First-principles data

Formula; Symmetry; Method; Remark; Computed band-gap energy [eV]; measured
monoclinic C10H24Cl2GeP2; C2/c, No. 15; r2SCAN+rVV10; -; 4.13; -
rhombohedral TbMo6Se8; R-3, No. 148; r²SCAN; 4f levels left out; 0.00; band gap 0 eV (Chevrel phase, a metal, no gap)
rhombohedral Tl2NiHfO6; R3, No. 146; HSE; -; 1.80; -
tetragonal NaZn2AlTe4; I-42m, No. 121; HSE; -; 2.19; -
orthorhombic Tl5SbS4Cl2; Amm2, No. 38; HSE; -; 1.87; -
trigonal CsLaCu2P2; P-3m1, No. 164; HSE; -; 0.00; -
rhombohedral Mg3In2S6; R3, No. 146; r2SCAN+rVV10; -; 2.06; -
monoclinic Li3Mn2NpSe6; C2/m, No. 12; r²SCAN; -; 0.00; -
tetragonal BiF5; I4/m, No. 87; GW (G0W0 from r2SCAN); -; 5.68; -
(NH4)2Cu(PO3F)2·2H2O; C2/m; HSE; -; 4.31; -
hexagonal CoNb3S6; P6322, No. 182; HSE; -; 0.00; band gap 0 eV (metallic, no gap)
Zr7Ru3; P63mc; r²SCAN; -; 0.00; -